DFT results

According to HSE06-D3(BJ)//r²SCAN+rVV10 with a ωB97M-V cluster correction, the etch step (*O)3Si(OH) + HF(g) + HF(g) → (*O)3SiF + HF(g) + H2O(g) (HF replacing OH, with a second HF as the proton's relay) on amorphous SiO2 with 1.4 free OH per nm² (at the Si that starts bonded to O at 1.62, O at 1.64, O at 1.64 and O at 1.66 Å, whose 1.62 Å bond breaks, 1.45 nm² cell) (remark: not checked against measurements; one patch of a glass that a learned potential made; one site of one small amorphous model; other bonds change too; the surface is metastable, as it has a lower form) has a reaction energy (from the separated reactants to the separated products) of -0.40 eV, a reaction energy (from the separated reactants to the adsorbed products, before desorption) of -1.14 eV and a desorption energy of both gaseous products of 0.74 eV. At the r2SCAN meta-GGA level, a pair made of a vacancy on the Zn sublattice and an interstitial H atom (V_Zn–H_i) in indium gallium zinc oxide InGaZnO4 (P2/m) (Ga and Zn ordered in rows, charge -1, Cs symmetry, local vibrational mode: the highest of 3, mainly a stretch of O-H) shows an isotope shift of the harmonic wavenumber (D in place of the defect's H) of -960.2 cm-1, a harmonic H/D wavenumber ratio (D in place of the defect's H) of 1.374 and an isotope shift of the harmonic wavenumber (¹⁸O in place of ¹⁶O at an O 0.98 Å from the defect's H) of -11.5 cm-1.